Calculated properties

* SrInSi [P63/mmc]: r2SCAN meta-GGA plasma frequency 2.45 eV, rms Fermi velocity 4.57 ×10⁵ m/s, resistivity times mean free path 38.4 ×10⁻¹⁶ Ω m², lowest plasma frequency 1.99 eV, highest plasma frequency 3.18 eV, resistivity times mean free path along best axis 26.0 ×10⁻¹⁶ Ω m²
* Bi7 Sb3 [R3m]: r²SCAN+rVV10 plasma frequency 1.84 eV, rms Fermi velocity 7.36 ×10⁵ m/s, resistivity times mean free path 112 ×10⁻¹⁶ Ω m², lowest plasma frequency 1.83 eV, highest plasma frequency 1.85 eV, resistivity times mean free path along best axis 106 ×10⁻¹⁶ Ω m²
* Ga8 Pt2 Rh1 [C2/m]: r2SCAN meta-GGA plasma frequency 4.59 eV, rms Fermi velocity 6.58 ×10⁵ m/s, resistivity times mean free path 17.0 ×10⁻¹⁶ Ω m², lowest plasma frequency 4.06 eV, highest plasma frequency 5.24 eV, resistivity times mean free path along best axis 14.7 ×10⁻¹⁶ Ω m²
* Cs1 Fe1 Se3 U1 [Cmcm]: r²SCAN+rVV10 plasma frequency 1.45 eV, rms Fermi velocity 2.67 ×10⁵ m/s, resistivity times mean free path 65.4 ×10⁻¹⁶ Ω m², lowest plasma frequency 0.12 eV, highest plasma frequency 1.81 eV, resistivity times mean free path along best axis 40.3 ×10⁻¹⁶ Ω m²
* C7 Mn2 Y5 [Cmmm]: r2SCAN meta-GGA plasma frequency 1.48 eV, rms Fermi velocity 2.88 ×10⁵ m/s, resistivity times mean free path 71.8 ×10⁻¹⁶ Ω m², lowest plasma frequency 0.79 eV, highest plasma frequency 2.27 eV, resistivity times mean free path along best axis 33.0 ×10⁻¹⁶ Ω m²
* Ag1 O6 Pd3 [Cmmm]: r2SCAN meta-GGA plasma frequency 1.84 eV, rms Fermi velocity 2.73 ×10⁵ m/s, resistivity times mean free path 42.1 ×10⁻¹⁶ Ω m², lowest plasma frequency 1.48 eV, highest plasma frequency 2.25 eV, resistivity times mean free path along best axis 28.3 ×10⁻¹⁶ Ω m²
* Co13 Ga9 [C2/m]: r2SCAN meta-GGA plasma frequency 3.29 eV, rms Fermi velocity 2.94 ×10⁵ m/s, resistivity times mean free path 19.3 ×10⁻¹⁶ Ω m², lowest plasma frequency 3.02 eV, highest plasma frequency 3.62 eV, resistivity times mean free path along best axis 17.1 ×10⁻¹⁶ Ω m²
* Au1 C1 Ni1 Sc2 [P4/mmm]: r2SCAN meta-GGA plasma frequency 4.47 eV, rms Fermi velocity 4.31 ×10⁵ m/s, resistivity times mean free path 11.6 ×10⁻¹⁶ Ω m², lowest plasma frequency 4.02 eV, highest plasma frequency 5.27 eV, resistivity times mean free path along best axis 9.07 ×10⁻¹⁶ Ω m²